Simulation summary

orthorhombic In3Al2N5 in Imm2
functional: PBEsol
remark: without LO-TO splitting
highest Γ-point phonon frequency: 701 cm⁻¹

NbRu2Cu in Fm-3m
functional: PBEsol
remark: without LO-TO splitting
highest Γ-point phonon frequency: 199 cm⁻¹

monoclinic SnSi2Ge3 in Cm, (001) plane strained biaxially by -1%
functional: PET-OMAD-S (machine-learned potential)
remark: without LO-TO splitting
highest Γ-point phonon frequency: 457 cm⁻¹

Ba2AuO2Cl in R-3m, +2% biaxial strain in the (11-20) plane, other dimensions held
functional: PBEsol
remark: without LO-TO splitting
highest Γ-point phonon frequency: 579 cm⁻¹

BaSrAuBi in F-43m
functional: HSE06
remark: without LO-TO splitting
highest Γ-point phonon frequency: 99 cm⁻¹

tetragonal Na2HgSiS4 in I-42m, ε_[110] = -4.5%, uniaxial
functional: AM05
remark: without LO-TO splitting
highest Γ-point phonon frequency: 549 cm⁻¹

trigonal Co2AgAl in P3m1, ε_[1-100] = -1%, uniaxial
functional: SevenNet-l3i5 (machine-learned potential)
remark: without LO-TO splitting
highest Γ-point phonon frequency: 311 cm⁻¹

K2PtCl6-type K2RuBr6
functional: SevenNet-l3i5 (machine-learned potential)
remark: without LO-TO splitting
highest Γ-point phonon frequency: 230 cm⁻¹

monoclinic Mg3Hg3Se2S4 in Cm, with the lattice vectors of Cd3Hg3Se2S4
functional: r2SCAN
remark: without LO-TO splitting
highest Γ-point phonon frequency: 321 cm⁻¹

orthorhombic K2Au2Se3S in Amm2
functional: r2SCAN
remark: without LO-TO splitting
highest Γ-point phonon frequency: 310 cm⁻¹

monoclinic Sr3FeCu2O6 in C2/m
functional: PBEsol
remark: without LO-TO splitting
highest Γ-point phonon frequency: 560 cm⁻¹

monoclinic Nb5VMo2 in C2, uniaxial strain ∥ [100]: -4.5%, transverse dimensions constant
functional: PET-OMat-S (machine-learned potential)
remark: without LO-TO splitting
highest Γ-point phonon frequency: 272 cm⁻¹